Ga<sub>4</sub>CaO<sub>7</sub> in Pmn2<sub>1</sub> by r2SCAN meta-GGA -> average on-site force constant of Ca 83 N/m, average on-site force constant of Ga 389 N/m, average on-site force constant of O 254 N/m
Bi2In3S7 in Cmc21 by r2SCAN+rVV10 -> average on-site force constant of Bi 89 N/m, average on-site force constant of In 94 N/m, average on-site force constant of S 82 N/m
SnCu<sub>2</sub>BaSeS<sub>3</sub> in P1 by r2SCAN+rVV10 -> average on-site force constant of Ba 65 N/m, average on-site force constant of Cu 75 N/m, average on-site force constant of Sn 210 N/m, average on-site force constant of Se 114 N/m, average on-site force constant of S 128 N/m
Sr<sub>6</sub>YCrB<sub>6</sub>O<sub>18</sub> in R-3 by r2SCAN+U -> average on-site force constant of Sr 117 N/m, average on-site force constant of Y 241 N/m, average on-site force constant of Cr 374 N/m, average on-site force constant of B 618 N/m, average on-site force constant of O 304 N/m
MgNi2IrO6 in R3 by r2SCAN+U -> average on-site force constant of Mg 154 N/m, average on-site force constant of Ni 217 N/m, average on-site force constant of Ir 708 N/m, average on-site force constant of O 220 N/m
Al<sub>8</sub>Cr<sub>4</sub>Dy in I4/mmm by r2SCAN meta-GGA -> average on-site force constant of Dy 103 N/m, average on-site force constant of Cr 160 N/m, average on-site force constant of Al 117 N/m
MgPdO3 in R3c by r2SCAN meta-GGA -> average on-site force constant of Mg 188 N/m, average on-site force constant of Pd 520 N/m, average on-site force constant of O 232 N/m
AlSbSe<sub>4</sub> in C2/m by r2SCAN+rVV10 -> average on-site force constant of Al 104 N/m, average on-site force constant of Sb 172 N/m, average on-site force constant of Se 101 N/m
AuBrF<sub>6</sub> in P2<sub>1</sub> by r2SCAN+rVV10 -> average on-site force constant of Au 554 N/m, average on-site force constant of Br 357 N/m, average on-site force constant of F 144 N/m
CrCu<sub>2</sub>Te<sub>4</sub> in I-42m by r2SCAN+rVV10 -> average on-site force constant of Cu 97 N/m, average on-site force constant of Cr 183 N/m, average on-site force constant of Te 98 N/m
anhydrite III (calcium sulfate) in P6<sub>4</sub>22 by r2SCAN meta-GGA -> average on-site force constant of Ca 114 N/m, average on-site force constant of S 1270 N/m, average on-site force constant of O 370 N/m
silver antimonate in C2/m by r2SCAN meta-GGA -> average on-site force constant of Ag 61 N/m, average on-site force constant of Sb 559 N/m, average on-site force constant of O 224 N/m
Mg2VO3 in P-3m1 by r2SCAN+U -> average on-site force constant of Mg 188 N/m, average on-site force constant of V 243 N/m, average on-site force constant of O 197 N/m
Ba<sub>4</sub>OI<sub>6</sub> in P6<sub>3</sub>mc by r2SCAN+rVV10 -> average on-site force constant of Ba 66 N/m, average on-site force constant of O 80 N/m, average on-site force constant of I 39 N/m
Na6CoS4 in P63mc, #186 by r2SCAN meta-GGA -> average on-site force constant of Na 39 N/m, average on-site force constant of Co 129 N/m, average on-site force constant of S 86 N/m
L10 PdZn in P4/mmm by r2SCAN meta-GGA -> average on-site force constant of Pd 124 N/m, average on-site force constant of Zn 105 N/m
(VO)2F4·3H2O in C2/c by r2SCAN+U+rVV10 -> average on-site force constant of V 568 N/m, average on-site force constant of O 466 N/m, average on-site force constant of H 252 N/m, average on-site force constant of F 137 N/m
ruthenium monosilicide in C2/m by r2SCAN meta-GGA -> average on-site force constant of Ru 236 N/m, average on-site force constant of Si 157 N/m
6H-Ru<sub>2</sub>GdBa<sub>3</sub>O<sub>9</sub> by r2SCAN meta-GGA -> average on-site force constant of Ba 73 N/m, average on-site force constant of Gd 248 N/m, average on-site force constant of Ru 557 N/m, average on-site force constant of O 165 N/m
ordered Mg<sub>0.25</sub>Zn<sub>0.75</sub>S in Pm by r2SCAN meta-GGA -> average on-site force constant of Mg 125 N/m, average on-site force constant of Zn 106 N/m, average on-site force constant of S 148 N/m
NbKS<sub>2</sub> in P6<sub>3</sub>/mmc by r2SCAN meta-GGA -> average on-site force constant of K 50 N/m, average on-site force constant of Nb 291 N/m, average on-site force constant of S 165 N/m
double perovskite Cs2NaFeCl6 in Fm-3m by r2SCAN+U+rVV10 -> average on-site force constant of Cs 29 N/m, average on-site force constant of Na 38 N/m, average on-site force constant of Fe 139 N/m, average on-site force constant of Cl 59 N/m
Lu2O2(O2) in C2/m by r2SCAN meta-GGA -> average on-site force constant of Lu 266 N/m, average on-site force constant of O 209 N/m
SrB<sub>5</sub>O<sub>7</sub>F<sub>3</sub> in Cmc2<sub>1</sub> by r2SCAN meta-GGA -> average on-site force constant of Sr 131 N/m, average on-site force constant of B 601 N/m, average on-site force constant of O 465 N/m, average on-site force constant of F 204 N/m